Formula, System, Functional, Remark, Work function [eV]
Mn2P2S3Te3, "2D form, +2% biaxial strain in its plane", PW91, doubtful, 4.84
vanadium oxymonochloride (VOCl), "2D form, +1.2% biaxial strain in its plane", GGA-PBEsol, -, 5.29
MoNbS4, "2D form, +3% uniaxial strain in its plane, at right angles to a shortest lattice vector", GGA-PBEsol, -, 6.07
SnZrTe4, "2D form, +1.6% biaxial strain in its plane", r2SCAN+D3(BJ), -, 5.56